Simulation summary

Crystal, Case, Theory, Effective coordination number of Ba, Average bond length of Ba [Å], Effective coordination number of Hf, Average bond length of Hf [Å], Effective coordination number of Zr, Average bond length of Zr [Å]
polar orthorhombic (Pca21) Hf0.5Zr0.5O2 with Ba on 3.12% of the cation sites and W on 3.12% of the cation sites, "zero stress, one Hf15Zr15BaWO64 special quasirandom structure (SQS)", r²SCAN+rVV10, 6.9, 2.488, 6.6, 2.133, 6.6, 2.142